DFT results

We ran HSE06 on r2SCAN geometries on an O atom (bonded to 3 In and 1 Zn; 2.94 Å from the defect) at an O vacancy holding one H (charge -1; as H on metal; the missing O was bonded to 1 In and 3 Zn; nearest metals Zn at 1.7 Å, Zn at 1.9 Å, In at 2.0 Å, Zn at 2.1 Å and Zn at 3.3 Å) in amorphous In-Ga-Zn oxide (In:Ga:Zn = 3:1:2) (remark: such values missed their lab check; a learned potential made the glass; it may ionize in a larger cell; metals trap two of the electrons, and in HSE06 such forms are almost never as stable as charge +1) and found that its ¹⁷O quadrupolar coupling constant C_Q is 2.58 MHz.
When a C atom (bonded to 3 H and C; one of 2 alike) of intact adsorbed SiH3(NEt2) on Ru(0001) with 1 ML of H in fcc sites (adsorbate coverage of 0.99 per nm²) is calculated with r2SCAN on r2SCAN+rVV10 geometries, the C Bader charge (ground state) is 0.04 e and the full span of initial-state C 1s XPS shifts within the set of like atoms (highest − lowest) is 0.15 eV.
We ran HSE06 ΔSCF on r2SCAN+rVV10 geometries on a surface N atom (bonded to 2 H and 2 Si; donating an H bond to Br; 0.8 Å below the adsorbate-free surface's top heavy atom) beside reacted HBr (split into Br (with no bond to the surface) and H (on N)) on F- and NH-terminated amorphous Si3N4 (4.3 and 4.3 per nm², respectively) (adsorbate coverage of 0.86 per nm²) (remark: its lab check passed, but had no case like this; one small patch, and a learned potential made the glass; the surface is metastable, as it has a lower form; other products may be lower) and found that its N 1s binding energy (referenced to the vacuum level of the adsorbate-free surface, calibrated to one measured line) is 404.63 eV and its N 1s core-level shift with respect to the substrate line is 1.72 eV.
When substitutional Ta on the Al site in α-Al2O3 (total spin moment of 2 μB in the 0 charge state and 3 μB in the -1 charge state) is calculated with HSE, the (0/-) defect level above the top of the valence band is 6.75 eV and the (0/-) defect level below the bottom of the conduction band is 1.37 eV.